ZnGa2Se4 (zinc gallium selenide) (space group P-42m) / PET-OMAD-S (machine-learned potential) / formation energy -0.61 eV/atom